1. Al6Te2Se3S (P3m1), +1% equibiaxial strain in (0001): PET-OMAD-S+D3(BJ) (machine-learned potential) ΔE vs. the undeformed cell 1.632 meV per atom, mean in-plane stress (negative in compression) 1.022 GPa
2. CsLaCdTe3 (Cmcm), uniaxial ε_[100] = +1.5%, ε⊥ = 0: PET-OMat-S (machine-learned potential) ΔE vs. the undeformed cell 1.137 meV per atom, σ_uniaxial (tensile > 0) 0.567 GPa
3. Sr2SH2 (P-3m1), +2.25% shear deformation between [1-100] and [0001]: PET-MAD-S 1.6 (machine-learned potential) ΔE vs. the undeformed cell 1.217 meV per atom, shear component of the stress tensor 0.835 GPa
4. In6AlP5Sb2 (R3m), -2.4% equibiaxial strain in (0001): MACE-MPA-0+D3(BJ) (machine-learned potential) ΔE vs. the undeformed cell 10.76 meV per atom, mean in-plane stress (negative in compression) -2.628 GPa
5. ZrCo2Ge3 (I4/mmm), -3% equibiaxial strain in (001): PET-OMat-S (machine-learned potential) ΔE vs. the undeformed cell 18.41 meV per atom, mean in-plane stress (negative in compression) -6.492 GPa
6. CSi5 (R32), +0.5% equibiaxial strain in (0001): N12 ΔE vs. the undeformed cell 0.609 meV per atom, mean in-plane stress (negative in compression) 1.395 GPa
7. MnFe2MgN (P4/mmm), +2% equibiaxial strain in (001): LDA ΔE vs. the undeformed cell 10.56 meV per atom, mean in-plane stress (negative in compression) 7.629 GPa
8. Cd2HgZnS4 (Pm), -3% equibiaxial strain in (001): Stillinger-Weber (force field) ΔE vs. the undeformed cell 17.00 meV per atom, mean in-plane stress (negative in compression) -3.965 GPa
9. IrRh3Al12 (Imm2), +1.8% shear deformation between [100] and [001]: CHGNet 0.3.0 (machine-learned potential) ΔE vs. the undeformed cell 0.070 meV per atom, shear component of the stress tensor 0.100 GPa
10. Hg5Se4Te (R3m), -1.5% biaxial strain in the (0001) plane: GGA-PBEsol ΔE vs. the undeformed cell 3.539 meV per atom, mean in-plane stress (negative in compression) -1.233 GPa
11. In2Si2O7 (C2/m), -4.5% biaxial strain in the (010) plane, other dimensions held: MACE-MPA-0 (machine-learned potential) ΔE vs. the undeformed cell 59.40 meV per atom, mean in-plane stress (negative in compression) -18.88 GPa
12. BN (P-6m2), uniaxial ε_[1-100] = +3%, ε⊥ = 0: GFN1-xTB (tight binding) ΔE vs. the undeformed cell 20.64 meV per atom, σ_uniaxial (tensile > 0) 23.15 GPa
13. Fe2Si (P-3m1), +0.8% strain applied along the [0001] axis: LDA ΔE vs. the undeformed cell 0.868 meV per atom, σ_uniaxial (tensile > 0) 3.221 GPa
14. Co2Cu5Al (R-3m), -0.75% uniaxial strain along [0001]: MACE-MPA-0 (machine-learned potential) ΔE vs. the undeformed cell 0.438 meV per atom, σ_uniaxial (tensile > 0) -1.551 GPa
15. Fe4PtNi (P6/mmm), -1% biaxial strain in the (0001) plane: EAM (force field) ΔE vs. the undeformed cell 3.331 meV per atom, mean in-plane stress (negative in compression) -4.811 GPa
16. YAlGeO5 (Pbam), +3% equibiaxial strain in (010): GGA-PBEsol ΔE vs. the undeformed cell 18.60 meV per atom, mean in-plane stress (negative in compression) 8.927 GPa
17. NaAu3ZrTe4 (P-42m), -3.6% (100) biaxial strain, out-of-plane dimension fixed: GGA-PBEsol ΔE vs. the undeformed cell 29.37 meV per atom, mean in-plane stress (negative in compression) -4.839 GPa
18. TaMoReSe6 (Cm), +1.5% shear deformation between [001] and [010]: r2SCAN+D3(BJ) ΔE vs. the undeformed cell 0.623 meV per atom, shear component of the stress tensor 0.637 GPa
19. CoNi4Al5 (P3m1), -3.6% (0001) biaxial strain, out-of-plane dimension fixed: EAM (force field) (remark: doubtful: it relaxed to a cell whose proportions differ from the given one's by over 8%) ΔE vs. the undeformed cell 19.05 meV per atom, mean in-plane stress (negative in compression) -7.419 GPa
20. Pb2SnS3 (Pmmn), +1% equibiaxial strain in (001): LDA ΔE vs. the undeformed cell 2.660 meV per atom, mean in-plane stress (negative in compression) 1.660 GPa
21. InSb-I, -0.8% equibiaxial strain in (110): LDA ΔE vs. the undeformed cell 1.191 meV per atom, mean in-plane stress (negative in compression) -0.690 GPa
22. InSbF6 (C2/m), +3% uniaxial strain along [100], other dimensions held: GGA-PBEsol ΔE vs. the undeformed cell 0.358 meV per atom, σ_uniaxial (tensile > 0) 0.840 GPa
23. V6Ru7 (R-3m), -1.5% strain applied along the [0001] axis: PET-OMat-S (machine-learned potential) ΔE vs. the undeformed cell 1.588 meV per atom, σ_uniaxial (tensile > 0) -2.380 GPa
24. Mo2Cr3C2 (C2/m), -1.2% strain applied along the [100] axis: r²SCAN ΔE vs. the undeformed cell 1.614 meV per atom, σ_uniaxial (tensile > 0) -3.762 GPa
25. C7H5NO5 (P-1), +0.8% equibiaxial strain in (100): PET-OMat-S+D3(BJ) (machine-learned potential) ΔE vs. the undeformed cell 0.058 meV per atom, mean in-plane stress (negative in compression) 0.152 GPa
26. LiAg2PCl6 (R3), -3% (0001) biaxial strain, out-of-plane dimension fixed: r2SCAN+D3(BJ) ΔE vs. the undeformed cell 5.100 meV per atom, mean in-plane stress (negative in compression) -0.749 GPa
27. BaCaTi2O6 (Pmm2), +2.4% equibiaxial strain in (100): MACE-MPA-0 (machine-learned potential) ΔE vs. the undeformed cell 6.384 meV per atom, mean in-plane stress (negative in compression) 3.018 GPa
28. PbSnTeSe (Pmm2), -0.5% uniaxial strain along [100]: PET-OMAD-S (machine-learned potential) ΔE vs. the undeformed cell 0.077 meV per atom, σ_uniaxial (tensile > 0) -0.164 GPa
29. MgAl2GeO6 (P-3m1), -1.6% equibiaxial strain in (0001): LDA ΔE vs. the undeformed cell 7.066 meV per atom, mean in-plane stress (negative in compression) -7.031 GPa
30. Pb2ScBiO6 (R-3), uniaxial ε_[0001] = +1.5%, ε⊥ = 0: SevenNet-l3i5+D3(BJ) (machine-learned potential) ΔE vs. the undeformed cell 1.581 meV per atom, σ_uniaxial (tensile > 0) 2.301 GPa
31. CH2ClI (Pna21), +1% equibiaxial strain in (001): PET-OMat-S+D3(BJ) (machine-learned potential) ΔE vs. the undeformed cell 0.132 meV per atom, mean in-plane stress (negative in compression) 0.088 GPa
32. Bi8Te3 (R-3m), -3% uniaxial strain along [0001]: SevenNet-0+D3(BJ) (machine-learned potential) ΔE vs. the undeformed cell 1.726 meV per atom, σ_uniaxial (tensile > 0) -0.572 GPa